First-principles data

When Ru4RhNi [P3m1, #156] (at a pressure of 2.5 GPa) is calculated with DFT (PBEsol), the atomic volume is 12.9 Å^3/atom.
When RhGa2Al6 [P-62m] is calculated with WC, the atomic volume is 16.5 Å^3/atom.